PbMgTeO6 [P-31c]
functional: r2SCAN meta-GGA
heat of formation: -1.50 eV per atom

orthorhombic Cu₂MgHfO₄ [Pnnm]
functional: r2SCAN meta-GGA
net magnetic moment μ: 0.00 Bohr magnetons per atom

betaII-Li₃VO₄(010) surface
functional: r2SCAN+rVV10
IE (semilocal DFT): 6.73 eV
semilocal EA: 2.28 eV

orthorhombic LiMgMnIn₁₂Al₂As₁₆ [Fmm2]
functional: r2SCAN+rVV10
bulk modulus B0: 60 GPa